Computed values

| crystal | case | functional | remark | isotropic hyperfine parameter for ⁶⁹Ga [MHz] | smallest-magnitude principal value of the ⁶⁹Ga hyperfine tensor [MHz] | principal value of A(⁶⁹Ga) with the second-largest magnitude [MHz] | ⁶⁹Ga hyperfine coupling A_zz (largest-magnitude principal value) [MHz] |
|---|---|---|---|---|---|---|---|
| amorphous In-Ga-Zn oxide (In:Ga:Zn = 1:3:2) | Ga atom (neighbours O at 1.82, 1.85 and 1.86 Å; nearest metal Ga at 3.04 Å; 1.83 Å from the defect) with the most spin in its sphere at an O vacancy holding one H (charge 0; as H on metal; the missing O was bonded to 1 Ga and 3 Zn; nearest metals Zn at 1.4 Å, Ga at 1.8 Å, Ga at 3.2 Å, Zn at 3.4 Å and Ga at 3.6 Å) | HSE06 on r2SCAN geometries | not checked against measurements; a learned potential made the glass; this method's Ga and In couplings were 30 to 70% too small in two measured radicals; the isotropic part lacks core polarization; this form is never the stable one in HSE06 | 1601 | 1529 | 1533 | 1740 |
| a-InGaO (In:Ga = 1:1) | Ga atom (neighbours O at 1.81, 1.82 and 1.87 Å; nearest metal Ga at 3.12 Å; 1.87 Å from the defect) at an O vacancy (charge +1; the missing O was bonded to 1 In and 2 Ga; nearest metals Ga at 1.8 Å, Ga at 1.9 Å, In at 2.3 Å, In at 3.5 Å and Ga at 3.6 Å) | HSE06 on r2SCAN geometries | not checked against measurements; a learned potential made the glass; this method's Ga and In couplings were 30 to 70% too small in two measured radicals; the isotropic part lacks core polarization; this form is never the stable one in HSE06 | 508 | 467 | 473 | 584 |